First-principles data

crystal & space group & system & method & remark & result \\
\hline
amorphous phase of In-Ga-Zn-O with 1:1:4 cation stoichiometry & - & O atom (bonded to 1 Ga and 2 Zn; 3.93 Å from the defect) at an O vacancy (charge 0; the missing O was bonded to 4 Zn; nearest metals Zn at 1.7 Å, Zn at 1.9 Å, Zn at 1.9 Å, Zn at 3.0 Å and In at 3.4 Å) & LAK on r2SCAN geometries & such values missed their lab check; a learned potential made the glass & quadrupole coupling C_Q of ¹⁷O -2.48 MHz \\
[Mg(NH$_3$)(OH)(H$_2$O)$_4$]⁺ in aqueous solution & - & six-coordinate octahedral, total spin 0 & ωB97M-V/SMD//B3LYP-D4 with no outer waters & - & HOMO energy -9.854 eV; LUMO energy (may be a diffuse state) 0.483 eV; continuum solvation energy -360.3 kJ/mol; dipole moment (about the center of mass) 8.47 D \\
gas-phase reaction AlH(CH3)Cl → Al(CH3)Cl + H & - & - & ωB97M-V//PBE0-D3(BJ) in PySCF & not checked against measurements & reaction enthalpy at 298 K 357.5 kJ/mol \\
gaseous TiCp(NMe2) & - & name: (cyclopentadienyl)(dimethylamido)titanium & B2GP-PLYP-D3(BJ)//ωB97X-D3(BJ) & not checked against measurements; a ground state's spin is unsure; more diffuse functions might bind the anion more & adiabatic electron affinity 0.09 eV; anion vertical detachment energy 0.14 eV \\
Ru(0001)-(2×2)-O (0.25 ML, hcp sites) after adsorption of 11.9 F/nm² & - & 1.01 nm² supercell & r2SCAN+rVV10 & a rebuilt layer, which a real surface needn't reach & mean Bader charge before the modification (lifted surface Ru bonded to 5 F of the added atoms) -0.01 e; mean Bader charge after the modification (lifted surface Ru bonded to 5 F of the added atoms) 2.41 e \\
amorphous SiO$_2$ surface with an OH density of 4.1 nm⁻² & - & bis(cyclopentadienyl)ruthenium adsorbed on a full inhibitor layer of acetic acid (bound by AcOH + OH* → C2H3O2* + H2O; 3.4 per nm²), less one molecule per cell,, surface cell area 1.45 nm² & ωB97M-V//r2SCAN+rVV10 & not checked against measurements; one patch of a glass that a learned potential made; the slab has a lower form & molecular adsorption energy (negative if bound) -0.70 eV \\
gaseous AlCl(NEt2) & - & name: chloro(diethylamido)aluminium & ωB97M-V without VV10//ωB97X-D3(BJ) & not checked against measurements & mean static electronic polarizability 15.9 Å³ \\
reaction cyclo[C(CHCH3)CHCHCHCH]* → cyclo[C(CH)CHCHCHCH]* + CH3* on Ni-terminated δ-Ni2Si(100) (axes b < a < c) & - & - & optB88-vdW//rev-vdW-DF2 & not checked against measurements & reaction energy (each species adsorbed separately) 0.76 eV \\
low-density a-InGaZnO$_4$ model with ρ = 5.53 g·cm⁻³ & - & O atom (bonded to 1 Ga and 2 Zn; 3.45 Å from the defect) at an O vacancy (charge 0; the missing O was bonded to 2 In and 1 Ga; nearest metals Ga at 1.2 Å, In at 1.8 Å, In at 2.6 Å, Ga at 3.3 Å and Zn at 3.6 Å) & r2SCAN & such values missed their lab check; a learned potential made the glass & quadrupole coupling C_Q of ¹⁷O 5.11 MHz; field-gradient asymmetry η 0.13 \\
gas-phase reaction Hf(CH3)2Cp2 + SiH(OSiH3)3 → HfH(CH3)Cp2 + Si(CH3)(OSiH3)3 & - & second reactant: a molecular model of a hydride; surface modeled: silica & ωB97M-V//ωB97X-D3(BJ) & not checked against measurements & activation enthalpy at 298 K (from separated reactants, singlet path) 63.0 kJ/mol \\
isolated neutral He–Ti atom pair & - & lowest-energy state found, with respect to the isolated atoms & scalar-relativistic ωB97M-V & not checked against measurements & interaction energy (0.05 Å apart) 8933.7 eV; interaction energy (0.07 Å apart) 5684.9 eV; interaction energy (0.1 Å apart) 3382.0 eV; interaction energy (0.125 Å apart) 2393.1 eV; interaction energy (0.15 Å apart) 1784.1 eV; interaction energy (0.2 Å apart) 1093.5 eV \\
aqueous cleavage of the Si-O bond of Si(CH3)-O at a corner of the cage Si4O6, whose other corners bear H (a cluster model of a low-k organosilicate) by HF with H3O⁺ & - & 3 additional explicit water molecules, 1 M preassociated etchant, direct pathway without an adduct, not the lowest pathway found & r2SCAN-D4/SMD//B3LYP-D4 & this method missed its lab check & Gibbs energy barrier at 25 °C (largest rise from the reactants or any minimum reached first) 78.1 kJ/mol \\
CaHgSn & P6$_3$mc, hexagonal & after r2SCAN structural relaxation & LAK + Boltzmann transport with a constant mean free path & the same calculation in r2SCAN missed its lab check; a component's sign depends on the scattering that is assumed; so anisotropic that a polycrystal's value can lie far from the mean & ordinary weak-field Hall coefficient at 295 K (negative if electron-like) (field along a) -61.5 ×10⁻¹⁰ m³/C; ordinary weak-field Hall coefficient at 295 K (negative if electron-like) (field along c) -57.9 ×10⁻¹⁰ m³/C; ordinary weak-field Hall coefficient at 295 K (negative if electron-like) (averaged over directions) -60.3 ×10⁻¹⁰ m³/C \\
HF-assisted hydrolysis of the Si–F bond in Si(OSiH$_3$)$_3$–F (a cluster model of fluorinated SiO$_2$) in aqueous solution & - & 3 additional explicit water molecules, 1 M etchant, associative mechanism & ωB97M-V/SMD//B3LYP-D4 & this method missed its lab check & gas-phase electronic part of the Gibbs energy barrier at 25 °C 11.4 kJ/mol; continuum solvation part of the Gibbs energy barrier at 25 °C -8.6 kJ/mol; zero-point part of the Gibbs energy barrier at 25 °C 12.5 kJ/mol; thermal enthalpy part of the Gibbs energy barrier at 25 °C -6.1 kJ/mol; entropic (-TΔS) part of the Gibbs energy barrier at 25 °C 72.0 kJ/mol \\
gaseous W(C6H6)(CO)2 & - & name: (benzene)dicarbonyltungsten & ωB97M-V without VV10//ωB97X-D3(BJ) & - & dipole moment 4.02 D \\
a-Hf$_2$Si$_2$O$_5$N$_2$ & - & reaction Si-O + H2O → Si-OH + H-O of one molecule with one Si-O bond, one representative bond, r = 1.59 Å, attacked atom Si (neighbors O ×4), leaving atom O (neighbors Si ×1, Hf ×1, bond angle 129°) & rev-vdW-DF2 on r2SCAN+rVV10 geometries & barely checked against measurements; a learned potential made the glass; other bonds change too; probably about 0.2 eV too low, to judge by coupled cluster on molecules; the search is unsure in glasses with a metal; includes the molecule's move from another atom, where it may react more easily; the attacked bond doesn't fully break & activation barrier (from the molecule's lowest state beside the bond) 1.34 eV \\
reaction 3/2 [Al(N(CH3)2)3]2(g) + Ni(CH2CHCH2)2(g) + 5/2 H2(g) → NiAl(s) + 2 Al(CH2CHCH2)(N(CH3)2)2(g) + 5 HN(CH3)2(g) & - & - & ωB97M-V with measured sublimation enthalpies and rev-vdW-DF2's formation energy of the solid & this method missed its lab check & reaction enthalpy at 298 K 2.18 eV \\
one adsorbed Cu atom at an A-type step (square microfacet) of Cu(111) with an alternating Cu–Co step edge & - & - & RPBE & the added element's arrangement is assumed & energy at the step's foot relative to the terrace -0.551 eV \\
tetragonal WSi$_2$(112) slab, Si-terminated, with adsorbed atomic O & - & - & rev-vdW-DF2 & this method missed its lab check; the surface itself rearranges & formation energy (against H2O(g) and H2(g)) -0.95 eV \\
Lu5Ir3 & P63/mcm & r2SCAN structure & r2SCAN+SOC + Boltzmann transport with a constant mean free path & not checked against measurements & transverse orbital magnetoresistance Δρ/ρ (averaged over three axes, with field times mean free path at 100 T nm) 2.6 %; transverse orbital magnetoresistance Δρ/ρ (averaged over three axes, with field times mean free path at 1000 T nm) 68 %; longitudinal orbital magnetoresistance Δρ/ρ (averaged over three axes, with field times mean free path at 100 T nm) 0.96 %; longitudinal orbital magnetoresistance Δρ/ρ (averaged over three axes, with field times mean free path at 1000 T nm) 18 % \\
the Hf adatom on Hf/Si-terminated C49 HfSi2(001) & - & ideal cut & PBEsol & the same calculation in r2SCAN missed its lab check on pure metals' adatoms; its lowest form is Hf on Si's site plus Si adatom; a lower path may exist; uses lower magnetic states in which it wasn't relaxed; this ideal face wouldn't be stable in equilibrium & migration barrier (along [100]) 1.23 eV; activation energy of diffusion, formation plus migration (along [100], stoichiometric crystal at 300 °C) 3.41 eV; migration barrier counted from the lowest metastable state on its path (along [100]) 1.04 eV; saddle-point energy relative to the unreconstructed defect (along [100]) 1.18 eV; migration barrier (across [100]) 3.18 eV; activation energy of diffusion, formation plus migration (across [100], stoichiometric crystal at 300 °C) 5.36 eV \\
the aqueous cleavage of the Si-N bond of Si(OH)3-NHSiF3 (a cluster model of silicon nitride) by acid hydrolysis with H3O⁺ & - & 3 further explicit waters, etchant at 1 mol/L, associative path & LC-ωPBE-D3(BJ)/SMD//B3LYP-D4 & this method missed its lab check; the change with temperature is unreliable; probably too high, as the hydronium must stay beside the bond; ωB97M-V's Si-N barriers are far below those from measured etch rates & log10 of the Eyring rate per bond in s⁻¹ (80 °C, 1 mol/L of etchant) -1.5; log10 of the Eyring rate per bond in s⁻¹ (160 °C, 1 mol/L of etchant) -0.6 \\
SiCl2I2 adsorbed on Si-terminated CoSi2(111) & - & - & detailed balance with unit sticking on r2SCAN+rVV10//rev-vdW-DF2 & the same calculation in rev-vdW-DF2 missed its lab check on binding energies & log10 of the desorption rate constant in s⁻¹ (200 °C) 11.7; log10 of the desorption rate constant in s⁻¹ (300 °C) 12.6; log10 of the desorption rate constant in s⁻¹ (400 °C) 13.2 \\
nitrogen dangling bond (two silicon neighbors) with added hydrogen close to the interface between Si$_3$N$_4$ and (001) silicon & - & z = 3.1 Å into amorphous Si$_3$N$_4$, with z = 0 at interface 1 & HISS & one site in one model; a lower structure may be missing; not checked against measurements & passivation reaction energy (negative if exothermic) exchanging atoms with H2 molecules (Fermi level at mid-gap of Si) -1.96 eV \\
diamond cubic Si & Fd-3m & Ge on Si's site next to interstitial Cr, charge +1, spin 5/2, about C2v symmetry, nucleus: Si with 3 Si at 2.33 to 2.41 Å, 1 Ge at 2.46 Å and 1 Cr at 2.49 Å, 2.49 Å from the atom with the most spin, mean of 2 alike & PBEsol on HSE06 geometries & the isotropic part lacks core polarization & isotropic ²⁹Si hyperfine coupling a 4.36 MHz; axial ²⁹Si hyperfine coupling b (A∥ = a + 2b) 1.10 MHz \\
monoclinic HfO2 & P21/c & interstitial Mo, net spin 1 μB at charge +3 and 2 μB at charge +2, in a metastable form at charge +2 & r2SCAN & a lower electronic state was found; the host also self-traps holes; such barriers missed their lab check, and real ones can be far lower & classical capture barrier from the configuration-coordinate curves (hole capture at charge +2) 0.50 eV; Marcus capture barrier (hole capture at charge +2) 0.25 eV \\
FeSi-type CoSi & - & - & r2SCAN+SOC & not checked against measurements & product ρλ of resistivity and mean free path (constant mean free path) 115 ×10⁻¹⁶ Ω m² \\
OH⁻ + WF$_2$ fragmentation channel in DEA to gaseous WF$_2$(OH) & - & - & r2SCAN-D4//ωB97X-D3(BJ) & not checked against measurements; a ground state's spin is unsure & thermochemical threshold energy at 0 K 3.13 eV \\
the gas-phase dissociative electron attachment e⁻ + GeCl3(NH2) → GeCl3⁻ + NH2 & - & - & B2GP-PLYP-D3(BJ)//ωB97X-D3(BJ) & not checked against measurements & thermochemical threshold energy at 0 K -0.26 eV \\
Σ3 [1-10] (55-1)/(117) asymmetric tilt boundary in CsCl-type RhAl & - & - & r2SCAN & - & radius of the largest interstitial hole, to the nearest nucleus 2.09 Å \\
[TiO(C$_2$H$_4$NO$_2$)(OH)$_2$(H$_2$O)]− in water & - & distorted octahedral, singlet, ligand bound by 1 amine N and 1 carboxyl O; ligand, in any protonation state: glycinate & B3LYP-D4/C-PCM with no outer waters & - & bond length from Ti to the ligand's carboxyl O 2.121 Å; bond length from Ti to the ligand's amine N 2.280 Å; bond length from Ti to oxo 1.668 Å; bond length from Ti to hydroxide 1.921 Å; bond length from Ti to water 2.623 Å \\
Ga-doped layered hexagonal Al$_{0.83}$Sc$_{0.17}$N (33.3% of cation sites, layers held flat) & - & no applied stress, one SQS realization with cell contents Al$_{24}$Ga$_{16}$Sc$_8$N$_{48}$ & r2SCAN+rVV10 & - & effective coordination number of Al 4.4; mean bond length of Al 1.958 Å; effective coordination number of Ga 4.3; mean bond length of Ga 1.992 Å; effective coordination number of Sc 4.8; mean bond length of Sc 2.103 Å \\